DFT results

Within r2SCAN+rVV10, the reaction Al* + 3 F* + 3 Hacac(g) → Al vacancy + Al(acac)3(g) + 3 HF(g) at a top Al atom (originally bonded to 5 F) on α-AlF3(01-12) at its fivefold site (1.92 nm² cell) (remark: this method missed its lab check on which materials etch) is found to have an overall ΔE per removed atom of 4.48 eV. the reaction star-C4* → CCC* + C* on Si-terminated tetragonal WSi2(112) (star-C4: three bare carbon atoms around a fourth) was studied in harmonic transition-state theory on r2SCAN+rVV10//rev-vdW-DF2 (remark: the same calculation in rev-vdW-DF2 missed its lab check on barriers; the surface itself rearranges), where its base-10 logarithm of the forward reaction rate constant in s⁻¹ at 200 °C equals 7.3, its base-10 logarithm of the forward reaction rate constant in s⁻¹ at 300 °C equals 8.5, its base-10 logarithm of the forward reaction rate constant in s⁻¹ at 400 °C equals 9.3 and its log10 of the site-normalized backward rate constant in s⁻¹ at unit coverages, 300 °C equals 2.8. Within PBE0-D3(BJ) on r2SCAN+rVV10 geometries, one He atom in amorphous Zr2Al2O7 (at one cell's bottleneck, in a ring of 1 Al, 3 Zr and 4 O atoms, centred 1.63 Å from the nearest atom of the undisturbed glass, closest contact He to O 1.90 Å) (remark: not checked against measurements; a learned potential made the glass) is found to have a percolation barrier for permeation through the glass, measured from the free gas of 1.94 eV and a diffusion activation energy ED (maximum along the most favourable pathway through the glass, measured from the most stable site) of 1.47 eV. RuO4 adsorbed on a full inhibitor layer of benzotriazole (bound by benzotriazole → C6H4N3* + ½ H2; 5.0 per nm²), less one molecule per cell, on bare TiN(100) (1.78 nm² cell) was studied in r2SCAN+rVV10 (remark: it binds more strongly between the inhibitors; the adsorbed precursor is ionized, so this holds only at about one per cell), where its shortest distance from the molecule's O to an inhibitor's H equals 2.26 Å, its vertical position of the precursor's Ru atom relative to the topmost non-hydrogen atom of the unperturbed layer, positive above equals 1.6 Å and its adsorbate net charge from Bader analysis equals -0.45 e. the reaction WF3(OH)(g) → WF2(OH)(g) + F(g) was studied in CCSD(T)//ωB97X-D3(BJ) (remark: not checked against measurements; a ground state's spin is unsure), where its bond dissociation energy D_0 equals 5.52 eV. Within r2SCAN meta-GGA, the point defect Ca_Si in 4H-SiC (Si_k site, net magnetic moment 1 μB when the charge is +1 and 2 μB when it is 0) (remark: the spin is unsure; may be a broken-symmetry spin state; such values missed their lab check) is found to have a Franck–Condon relaxation energy in charge state +1 after a vertical transition from charge state 0 of 0.24 eV, a dimensionless Huang–Rhys coupling constant S for the defect relaxing in charge state +1 from its charge 0 geometry of 3.7, an effective phonon energy at charge +1, +1/0 configuration coordinate of 51 meV, a Franck–Condon relaxation energy in charge state 0 after a vertical transition from charge state +1 of 0.20 eV, a dimensionless Huang–Rhys coupling constant S for the defect relaxing in charge state 0 from its charge +1 geometry of 3.2 and an effective phonon energy at charge 0, +1/0 configuration coordinate of 45 meV. An O atom (neighbours Ga at 1.87 Å (which has 4 O), Zn at 2.04 Å (4 O), In at 2.25 Å (6 O), In at 2.25 Å (5 O); 3.89 Å from the defect) at an O vacancy holding one H (charge -1; as H on metal; the missing O was bonded to 2 In and 2 Zn; nearest metals Zn at 2.1 Å, In at 2.2 Å, In at 2.3 Å, Zn at 2.3 Å and Ga at 3.4 Å) in amorphous InGaZnO4 with a low mass density of 5.24 g cm⁻³ was studied in HSE06 ΔSCF on r2SCAN geometries (remark: not checked against measurements; a learned potential made the glass; it may ionize in a larger cell; metals trap two of the electrons, and in HSE06 such forms are almost never as stable as charge +1; without the cell's charged background, about 0.2 eV higher per unit of positive charge), where its O 1s XPS binding energy shift vs. the mean over O atoms in the defect-free film equals -0.14 eV. the gas-phase dissociative ionization e⁻ + MgH(OMe) → MgH⁺ + OCH3 + 2 e⁻ was studied in PBE0-D3(BJ)//ωB97X-D3(BJ) (remark: not checked against measurements), where its 0 K thermochemical limit for the reaction equals 10.92 eV.